In the lab, Mg0.5Zn0.5O (alloy) shows a band gap of 4.5 eV (film, metastable solid solution). GGA-PBEsol predicts that a neutral Mg interstitial in orthorhombic ordered Mg$_{0.5}$Zn$_{0.5}$O (No. 26) (periodic cell with 32 atoms) has a computed max. energy gap near E$_F$ of 1.532 eV and a computed gap between the highest occupied and lowest unoccupied levels of 1.532 eV.
r²SCAN predicts that tetragonal CdSn$_3$Te$_4$ (No. 123) has an average volume per atom of 31.2 A^3/atom.
LDA (VWN) predicts that Nb incorporated on the Zr sublattice (site 2 of 2) in tetragonal ordered Hf$_{0.2}$Zr$_{0.8}$N (No. 139) (x_Nb = 25%) (remark: doubtful: the average over energy may be far from the value at the Fermi level itself, and can even change the other way) has a DOS within ~0.4 eV of E$_F$ of 0.330 states/eV per atom.
LDA gives Cs2OsO4 (I-42m) an elastic stiffness coefficient c$_{11}$ of 32.01 GPa, an elastic stiffness coefficient c$_{12}$ of 16.70 GPa, an elastic stiffness coefficient c$_{13}$ of 14.64 GPa, an elastic stiffness coefficient c$_{33}$ of 21.14 GPa, an elastic stiffness coefficient c$_{44}$ of 0.11 GPa and a maximum zone-centre phonon frequency ω$_{max}$ of the modelled cell of 899.4 cm-1.
r²SCAN gives a neutral interstitial Ar atom in orthorhombic Mg$_{14}$AlSn (No. 38) (periodic cell with 32 atoms) a DOS within ~0.4 eV of E$_F$ of 0.359 states/eV per atom.
HSE gives LiCu2AgZrSe4 (P-42m) an E$_{form}$ of -0.90 eV atom⁻¹.
r²SCAN predicts that a neutral Al-site vacancy in hexagonal La$_2$CuAl$_3$ (No. 194) (periodic cell with 36 atoms) has a DOS within ~0.4 eV of E$_F$ of 0.557 states/eV per atom.
MS0 predicts that the (010) surface of Cs2SrZn2Se4 (C2/m) (4.2 Å film) has a computed energy band gap of 2.36 eV.
OFR2 gives the (100) surface of tetragonal SrCu$_2$AsSb (No. 129) (8.8 Å slab) (remark: doubtful: it includes the strain energy of another functional's geometry) a surface energy σ of 0.76 J m⁻².
r²SCAN predicts that the (10-10) surface of Mg3Y3IrPt2 (P-62m) (18.9 Å film) has a surface energy σ of 1.25 J m⁻².
TASK gives hexagonal Nb$_2$MoVS$_8$ (No. 187) a DOS within ~0.4 eV of E$_F$ of 0.200 states/eV per atom, an electron spin polarization in an energy window around E$_F$ of -43.36 % and a max. atomic spin moment m$_s$ of 1.295 μ_B.
rSCAN gives MgPd2Al2 (P-1) a DOS within ~0.4 eV of E$_F$ of 0.346 states/eV per atom.